- Hf9 Ni11 in I4/m, #87, at 6 GPa: DFT (PBEsol) N(E) within ~0.4 eV of E$_{F}$ 0.675 states/eV per atom
- Hg3 La3 Sb4 in I-43d, #220: WC N(E) within ~0.4 eV of E$_{F}$ 0.546 states/eV per atom
- Ce1 Ir3 in R-3m, #166, -1.6% uniaxial strain along [11-20]: BEEF-vdW N(E) within ~0.4 eV of E$_{F}$ 1.885 states/eV per atom, strain energy E$_{s}$ 2.973 meV per atom, tension-positive uniaxial stress -3.081 GPa
- Ba3NbFe2S9 in P-3m1: DFT-LDA N(E) within ~0.4 eV of E$_{F}$ 0.677 states/eV per atom, spin polarization near the Fermi level -37.02 %, largest local spin magnetic moment μ$_{spin}$ 2.748 μ_B
- Ir3 O8 Ru1 in Immm, #71: r2SCAN meta-GGA N(E) within ~0.4 eV of E$_{F}$ 0.463 states/eV per atom
- Nb1 S8 Ta2 Ti1 in P2/m, #10: r²SCAN+D3(BJ) N(E) within ~0.4 eV of E$_{F}$ 0.471 states/eV per atom
- Co4RhNiAl6 in Imm2, +1% uniaxial strain along [001], other dimensions held: DFT (PBEsol) N(E) within ~0.4 eV of E$_{F}$ 0.518 states/eV per atom, spin polarization near the Fermi level 6.53 %, largest local spin magnetic moment μ$_{spin}$ 0.209 μ_B, strain energy E$_{s}$ 1.215 meV per atom, tension-positive uniaxial stress 3.323 GPa
- Hf1 O8 Ta1 Ti2 in C2/m, #12: r2SCAN meta-GGA N(E) within ~0.4 eV of E$_{F}$ 0.240 states/eV per atom, spin polarization near the Fermi level 80.04 %, largest local spin magnetic moment μ$_{spin}$ 0.431 μ_B
- ordered Hf$_{1.5}$Zr$_{3}$Ti$_{1.5}$FeSe$_{2}$ in P31m, #157, at 6 GPa: MS-B86bl N(E) within ~0.4 eV of E$_{F}$ 0.736 states/eV per atom
- Ge4 Pt2 Ta3 Zr1 in P-1, #2: r²SCAN+D3(BJ)-ATM N(E) within ~0.4 eV of E$_{F}$ 0.346 states/eV per atom
- C1 N5 Zr6 in C2/m, #12, +2% uniaxial strain along [010], other dimensions held: revTPSS N(E) within ~0.4 eV of E$_{F}$ 0.291 states/eV per atom
- Nb1 Pt1 in Pnma, #62, on the lattice of NbCo: r2SCAN meta-GGA N(E) within ~0.4 eV of E$_{F}$ 0.615 states/eV per atom, isotropic shear modulus μ (Hill approximation) 126.0 GPa, E$_{Hill}$ 348.0 GPa, isotropic Poisson ratio (VRH) 0.381, v$_{L}$ (polycrystal) 6.160 km s⁻¹, aggregate shear-wave velocity V$_{S}$ 2.705 km s⁻¹
- Nb2 Re1 S8 W1 in Pmm2, #25, Pmm2 order with 57% unlike pairs: HSE06 hybrid DFT N(E) within ~0.4 eV of E$_{F}$ 0.204 states/eV per atom
- Al6 P1 Sb5 in Pmmm, #47: BEEF-vdW N(E) within ~0.4 eV of E$_{F}$ 0.496 states/eV per atom
- V3As2 in P4/m: rSCAN (remark: doubtful) N(E) within ~0.4 eV of E$_{F}$ 0.613 states/eV per atom, spin polarization near the Fermi level 10.38 %, largest local spin magnetic moment μ$_{spin}$ 1.934 μ_B
- Nb1 Pd1 Si1 in Pnma, #62, +2% biaxial strain in the (001) plane, other dimensions held: HSE12 N(E) within ~0.4 eV of E$_{F}$ 0.380 states/eV per atom, strain energy E$_{s}$ 16.81 meV per atom, average in-plane stress (tensile positive) 8.684 GPa
- Ru4 Si6 Y1 in I-42m, #121, -4.5% uniaxial strain along [110]: r2SCAN meta-GGA N(E) within ~0.4 eV of E$_{F}$ 0.341 states/eV per atom, strain energy E$_{s}$ 22.82 meV per atom, tension-positive uniaxial stress -10.10 GPa
- tantalum disilicide in Pnma, #62, on the lattice of MoSi2: optB88-vdW N(E) within ~0.4 eV of E$_{F}$ 0.475 states/eV per atom
- In3 Pd12 Sn1 in P4/mmm, #123: r2SCAN meta-GGA N(E) within ~0.4 eV of E$_{F}$ 0.676 states/eV per atom
- S1 Se9 Sn3 Ta2 in P3m1, #156: MGGAC N(E) within ~0.4 eV of E$_{F}$ 0.260 states/eV per atom
- ordered Hf$_{0.75}$Ti$_{0.25}$TaSi in Amm2, #38, +2% biaxial strain in the (001) plane, other dimensions held: r²SCAN+SOC N(E) within ~0.4 eV of E$_{F}$ 0.522 states/eV per atom
- Co2Au5Si in Pbam: HISS N(E) within ~0.4 eV of E$_{F}$ 0.267 states/eV per atom, spin polarization near the Fermi level -16.07 %, largest local spin magnetic moment μ$_{spin}$ 1.869 μ_B
- Ir2 Pd3 Ru1 Si3 in Amm2, #38: r2SCAN meta-GGA N(E) within ~0.4 eV of E$_{F}$ 0.615 states/eV per atom
- Ir3 O8 Ta1 in R-3, #148: MS0 N(E) within ~0.4 eV of E$_{F}$ 0.397 states/eV per atom